Computed values

DFT-r2SCAN gives the (101̄0) surface of Cr₂N in P3̄1m (outermost layer Cr₂N, subsurface Cr₂N and Cr₂N) a moment within spheres of topmost atoms (Cr) of 2.61 μB.